crystal & space group & method & result \\
\hline
rhombohedral SrPaB2O6 & R-3, no. 148 & r2SCAN meta-GGA & saturation magnetization 0.086 T \\
cubic cesium hexachloroprotactinate(IV) & Fm-3m, no. 225 & r2SCAN+rVV10 & saturation magnetization 0.040 T \\
hexagonal intermetallic BaCa5 & P-62m, no. 189 & r2SCAN meta-GGA & saturation magnetization 0.005 T; spin polarisation at the Fermi level -28 % \\
orthorhombic intermetallic LaY6Ni3 & Cmc2_1, no. 36 & r2SCAN meta-GGA & saturation magnetization 0.018 T; spin polarisation at the Fermi level -6 % \\
K2InTiCl6 & P-1 & r2SCAN+U+rVV10 & saturation magnetization 0.041 T \\
tetragonal intermetallic La4MgAg & P4/mmm, no. 123 & r2SCAN meta-GGA & saturation magnetization 0.11 T; spin polarisation at the Fermi level 1 % \\
cubic cesium silver plutonium chloride (Cs2AgPuCl6) & Fm-3m, no. 225 & r2SCAN+rVV10 & saturation magnetization 0.19 T \\
monoclinic rubidium plutonium oxide (Rb2PuO3) & C2/m, no. 12 & r2SCAN+U & saturation magnetization 0.41 T \\
monoclinic rubidium silver uranium sulfide (Rb2Ag2US4) & C2/m, no. 12 & r2SCAN+rVV10 & saturation magnetization 0.10 T \\
tetragonal intermetallic MnNi9Ga2 & P4/mmm, no. 123 & r2SCAN meta-GGA & saturation magnetization 0.64 T; spin polarisation at the Fermi level -29 % \\
tetragonal plutonium osmium silicide (PuOs2Si2) & I4/mmm, no. 139 & r2SCAN meta-GGA & saturation magnetization 0.76 T; spin polarisation at the Fermi level 8 % \\
Y5NiIn2 & Pbam & r2SCAN meta-GGA & saturation magnetization 0.012 T; spin polarisation at the Fermi level 7 % \\
MnCuGa2 & P4/mmm & r2SCAN meta-GGA & saturation magnetization 0.66 T; spin polarisation at the Fermi level -15 % \\
triclinic VCrLi4Te2O12 & P1, no. 1 & r2SCAN meta-GGA & saturation magnetization 0.18 T \\
orthorhombic mercury palladium rhodium oxide (HgPdRh2O6) & Cmmm, no. 65 & r2SCAN meta-GGA & saturation magnetization 0.13 T; spin polarisation at the Fermi level -46 % \\
orthorhombic calcium nickel niobium nitride (CaNiNb2N4) & Cmcm, no. 63 & r2SCAN meta-GGA & saturation magnetization 0.016 T; spin polarisation at the Fermi level 6 % \\